Computed values

Compound & Space group & Method & Result \\
\hline
NaV$_2$AsO$_8$ & C2/m & r²SCAN & electron mass (along b) 1.0 m_e; electron mass (at 3° from the normal to the bc plane) 9.0 m_e; electron mass (at 3° from c) 45 m_e \\
SrY$_2$TiN$_4$ & Cmcm & r²SCAN & electron mass (along c) 0.44 m_e; electron mass (along b) 0.44 m_e; electron mass (along a) 0.57 m_e \\
TiAl & Cmcm & r²SCAN & mean Bader charge (Ti) 0.91 e; mean Bader charge (Al) -0.91 e \\
Rb2Sc4O7 & P-31m & r²SCAN & energy above hull 31 meV/atom; cohesive energy 6.16 eV/atom; density 4.05 g/cm³ \\
Sc$_2$TaRh$_5$B$_2$ & P4/mbm & r²SCAN & interband ε2 (3 eV) 19; interband ε2 (5 eV) 15 \\
C13H8AgF3N4O3S2 & P-1 & r2SCAN + spin-orbit coupling & valence spin splitting 0.00 meV; valence spin splitting coefficient α 0.00 eV Å; conduction spin splitting 0.00 meV; conduction spin splitting coefficient α 0.00 eV Å \\
Hf$_{12}$TiAl$_3$ & P4/mmm & r²SCAN & colour CIELAB (L*) 81; colour CIELAB (a*) 0.00; colour CIELAB (b*) 2; colour CIELAB (C*) 2 \\
Fe$_6$GeB$_2$ & Immm & r²SCAN & nearest neighbours (B–B) 1.76 Å; nearest neighbours (Fe–B) 2.10 Å; nearest neighbours (Fe–Ge) 2.39 Å \\